Mg2ZnS3 (P-3m1) was studied in r2SCAN, where its cell volume per atom equals 17 A^3/atom.
Within PBEsol, Ge$_2$LaPdSi (No. 107) (under biaxial strain of +2% in the (100) plane) (remark: without LO-TO splitting) is found to have a top zone-centre optical mode of 335 cm^-1.
Within PBEsol, AgAuCs$_2$S$_4$Ti (No. 21) (at 0.5 GPa) is found to have a lowest zone-center optical phonon frequency (negative if imaginary) of 34.07 cm^-1, a direction-averaged optical dielectric constant of 5.784 and a n$_{avg}$ (long-wavelength limit, mean over directions) of 2.405.
BiLi$_6$Sb (No. 59) (superlattice with 2/2 periodicity) was studied in PBEsol, where its Debye temperature (elastic) equals 303.5 K.
AlInSe$_3$ (No. 9) was studied in vdW-DF2, where its cell volume per atom equals 31 A^3/atom.
Within TPSSh, CsO$_4$TaTl$_2$ (No. 8) is found to have a computed direct gap E$_g$,dir of 4.129 eV.
ZrRuSi2 (R-3m) (on the lattice of ZrCoSi2) was studied in PBEsol, where its density of states within about 0.2 eV of the Fermi energy equals 0.448 states/eV per atom, its average band velocity magnitude at E$_F$ equals 4.224 10⁵ m/s, its direction-averaged Drude plasma frequency equals 4.442 eV, its Drude ħω_p (ab-plane component) equals 4.848 eV, its Drude plasma energy ħω_p along the c axis equals 3.492 eV and its direction-averaged ρλ equals 13.23 10⁻¹⁶ Ω m².
Within r2SCAN, molybdenum diarsenide (No. 36) is found to have a shear sound speed (polycrystalline) of 3.661 km/s and a Debye temperature (elastic) of 467.9 K.
Within r2SCAN, CdLa$_3$ (No. 221) (remark: doubtful) is found to have a density of states within about 0.2 eV of the Fermi energy of 1.150 states/eV per atom and an average band velocity magnitude at E$_F$ of 3.307 10⁵ m/s.
Within HSEsol, Cu$_2$Te$_3$Zr (No. 12) is found to have a computed direct gap E$_g$,dir of 0.530 eV.
AgI$_6$LiPb$_2$ (No. 146) was studied in TASK, where its computed direct gap E$_g$,dir equals 3.497 eV.
cubic calcium metasilicate perovskite ((110) plane strained biaxially by +4.5%, remaining dimensions unchanged) was studied in r2SCAN, where its lowest zone-center optical phonon frequency (negative if imaginary) equals 126.8 cm^-1, its direction-averaged optical dielectric constant equals 3.623 and its n$_{avg}$ (long-wavelength limit, mean over directions) equals 1.903. As measured, unstrained CaSiO3 (wollastonite, P-1) has a refractive index of 1.61 (at 589 nm, anisotropic crystal).
Na2MgCdAs2 (P-4m2) was studied in HSEsol, where its computed band gap equals 1.0 eV.
Within HSE06, Ga$_2$MgN$_4$Si (No. 25) is found to have a computed band gap of 2.9 eV.
AsLa$_6$P$_3$Se$_2$ (No. 5) (under biaxial strain of +2.4% in the (100) plane) was studied in PBEsol (remark: without LO-TO splitting), where its top zone-centre optical mode equals 248 cm^-1.
AlB$_4$N$_5$ (No. 160) (at 20 GPa) was studied in PBEsol (remark: without LO-TO splitting), where its top zone-centre optical mode equals 1306 cm^-1.